Calculated properties

a-InGaZnO4 obtained at a quenching rate of 270 K ps⁻¹, Ga atom (bonded to 4 O; 3.97 Å from the defect) at an O vacancy (charge +2; the missing O was bonded to 1 In, 1 Ga and 1 Zn; nearest metals Ga at 1.7 Å, Zn at 2.4 Å, In at 2.9 Å, Zn at 3.1 Å and In at 3.6 Å) by HSE06 on r2SCAN geometries (remark: such values missed their lab check; a learned potential made the glass; the structure isn't a minimum in HSE06) -> C_Q (e²qQ/h) of ⁷¹Ga 17.7 MHz
amorphous In-Ga-Zn-O (In:Ga:Zn = 1:3:2), Ga atom (bonded to 4 O; 2.11 Å from the defect) at an O vacancy holding one H (charge +1; as H on metal; the missing O was bonded to 2 Ga and 1 Zn; nearest metals Ga at 1.7 Å, Zn at 1.9 Å, Ga at 2.1 Å, Ga at 2.9 Å and In at 3.5 Å) by DFT (r2SCAN) (remark: such values missed their lab check; a learned potential made the glass) -> C_Q (e²qQ/h) of ⁷¹Ga 24.2 MHz, ηQ 0.62